Computed values

1. AlH3* + CuCl* → AlH3Cl* + Cu* on Al/Cu-terminated θ-CuAl2(101): rev-vdW-DF2 (remark: this method puts whole depositions too far uphill) reaction energy relative to isolated adsorbed species, without coadsorbate interactions 0.03 eV
2. vacant O site near the boundary between non-crystalline Al2O3 and non-crystalline SiO2, 0.5 Å into the a-Al2O3 from interface 2: HISS (remark: one site in one model; a metastable level in HSE06; includes a wider rearrangement of the stack; a lower structure may be missing; the same calculation in HSE06 missed its lab check) ε(+2/+1) − E_VBM, a-Al2O3 4.57 eV
3. P21/c Hf0.5Zr0.5O2 with 3.12% of the cations replaced by Be, charge-balanced by O vacancies at 1.56% site concentration, 0% biaxial strain relative to the polar phase's (001) plane, lowest-energy orientation for this phase, one Zr16Hf15BeO63 SQS cell: HSE06 on r²SCAN+rVV10 geometries (remark: not checked against measurements) highest occupied level relative to that of the polar Pca2_1 film, aligned at the anions 0.01 eV, CBO with respect to the polar Pca21 film, aligned at the anions -0.19 eV
4. magnesium oxide (space group Fm-3m, #225), B_{Mg}-Li_{Mg} associate, most stable configuration of each charge state: HSE06 (remark: not checked against measurements) P_min (q = 0), lowest principal value of the elastic dipole tensor P_ij (P > 0 for expansion) -2.9 eV, intermediate principal elastic dipole component, charge 0 (sign convention: positive = expansive) -0.7 eV, maximum eigenvalue of the elastic dipole tensor P_ij for q = 0 (positive = expansive) 5.8 eV
5. NaCl-type GaN with 12.5% Zn and 12.5% Sn substitution on the cation sublattice, σ = 0, single SQS configuration, Ga36Zn6Sn6N48: r²SCAN+rVV10 (remark: this method missed its lab check) energy relative to the wurtzite phase 726.9 meV per formula unit
6. reaction Co(EtCp)2* → Co(cyclo[C(CHCH3)CHCHCHCH])(EtCp)* + H* on Si-terminated CoSi2(111) precovered with 5.4 Cl per nm², 1.49 nm² surface supercell: rev-vdW-DF2 (remark: this method missed its lab check on clean surfaces' barriers; includes a transfer of charge that depends on the cell, and is probably overstated) activation energy from the adsorbed reactant 1.29 eV
7. non-crystalline In–Ga–Zn oxide with [In]:[Ga]:[Zn] = 10:1:1, O atom (bonded to 2 In, 1 Ga and 1 Zn; 3.29 Å from the defect) at interstitial H (charge -1; as a hydroxyl; nearest metals In at 2.5 Å, In at 2.7 Å, In at 2.8 Å, Ga at 2.8 Å and Ga at 2.9 Å): LAK on r²SCAN geometries (remark: such values missed their lab check; a learned potential made the glass; it may ionize in a larger cell; metals trap two of the electrons, and in HSE06 such forms are almost never as stable as charge +1) oxygen-17 quadrupolar coupling C_Q -3.16 MHz
8. reaction AlH3(N(CH3)3)* → AlH3* + N(CH3)3* on Al/Ir-terminated IrAl(110) precovered with 2.9 PF3 per nm², 1.02 nm² surface supercell: harmonic transition-state theory on optB88-vdW//rev-vdW-DF2 (remark: the same calculation in rev-vdW-DF2 missed its lab check on clean surfaces' barriers; a bond is so stretched that an adsorbate may be little more than its pieces; it may split as it lands; only an estimate, as no saddle converged; may be too fast, as any rise to the separated fragments isn't counted) log10 of the forward rate constant in s⁻¹ at 200 °C 3.5, log10 of the forward rate constant in s⁻¹ at 300 °C 5.1, log10 of the forward rate constant in s⁻¹ at 400 °C 6.3
9. a-HfO2 on monolayer WS2, W atom (bonded to 5 S at 2.37 to 2.40 Å; 2.3 Å from the defect's centre; 3.0 Å into the monolayer WS2 from the other interface) at an S vacancy (charge 0; 1.5 Å into the monolayer WS2 from the interface) in a stack: r²SCAN ΔSCF on HSE06+D3(BJ) geometries (remark: atoms' shifts narrowly missed their lab check; one small model of the interface) chemical shift of the W 4f line relative to its mean in defect-free monolayer WS2 -0.12 eV
10. AlH3Cl(ads) → AlH2Cl(ads) + H(ads) on Al-terminated Ni2Al3(10-11): rev-vdW-DF2 (remark: this method missed its lab check) activation energy from the adsorbed reactant 0.40 eV
11. In3AlAs4 (space group P-43m, #215), Au_{Al} center, atomically ordered alloy: HSE06 (remark: a lower state may be missing) ZPL (e⁻ capture at q = 0) 0.57 eV
12. p(2×2) asymmetric-dimer phase of clean Si0.5Ge0.5(100), O atom (bonded to Mo, and to Si of the surface) of intact adsorbed MoO2Cl2, coverage 0.82 × 10¹⁴ cm⁻²: r²SCAN on r²SCAN+rVV10 geometries (remark: one random arrangement of the alloy; at best metastable, as a reacted form is lower) ground-state QTAIM charge of O -1.24 e